Computed values

[GGA-PBEsol] HgMg3S3Te (R3m): elastic modulus C33 = 79.34 GPa, elastic modulus C44 = 11.54 GPa, polycrystalline Poisson's ratio ν (Hill average) = 0.370, aggregate compressional wave velocity VP = 4.150 km/s, S-wave velocity of the polycrystalline material = 1.884 km/s, elastic Debye temperature θD = 215.1 K